DFT results

At the r²SCAN-D4//ωB97X-D3(BJ) level, the gas-phase dissociative electron attachment e⁻ + GaMe(NMe2) → Ga(NMe2) + CH3⁻ (remark: not checked against measurements) shows a thermochemical threshold at 0 K of 1.23 eV.